First-principles data

AlB2P3 in Cmc21, (110) surface, 10.3 Å film by PBE => EA 4.11 eV
BiAuO3 in Ama2, (010) surface, 6.6 Å film by LDA => EA 4.74 eV
zabuyelite (lithium carbonate), (001)-oriented surface, t_film = 11.5 Å by RPBE => EA 1.00 eV
Al3 As1 Ga2 Sb4(11-20) surface in R3m, t_film = 6.5 Å by PBEsol+D3(BJ) => EA 4.66 eV
ZnSnN2 (zinc tin nitride) in Pca21, (100)-oriented surface, t_film = 8.9 Å by PBE => EA 4.84 eV
1T-PtSe2 in P-3m1, sheet, 2 layers by LDA => EA 4.91 eV
Al2 As1 Ga2 P3(010) surface in Cm, t_film = 9.8 Å by PBEsol => EA 4.43 eV
Zn2SSe in P63mc, (10-10) surface, 10.3 Å film by HSE06@PBE => EA 3.71 eV